Simulation summary

crystal  space group  system  functional  energy at which optical absorption first reaches 10 per micrometre [eV]  reflectivity at 589 nm [%]  real refractive index (589 nm)  589 nm extinction coefficient  real refractive index (193 nm)  193 nm extinction coefficient
2H-YCuO2  P63/mmc  -3% biaxial strain in the (0001) plane  hybrid DFT (HSE06)  4.210  11.41  2.020  0.000  1.654  0.702
Mg2Ti2Ir2InAl  P-4m2  -  DFT (PBEsol)  1.362  61.60  4.760  4.051  1.795  2.405
Pb2Sn2S3Te  Cm  -  hybrid DFT (HSE06)  0.634  55.80  5.623  2.651  1.044  1.869
RbScGaF7  Immm  -  evGW0@r2SCAN  10.99  3.054  1.423  0.000  1.480  0.000